{"compound": "In at a Σ = 11 (113)[1-10] symmetric tilt GB in body-centred cubic Mo", "system": "areal solute density 1/0.99 nm⁻²", "method": "RPBE", "remark": "the same calculation in r2SCAN missed its lab check", "minimum segregation energy over all sites, relative to a substitutional site in bulk Mo (negative if bound) [eV]": -1.50}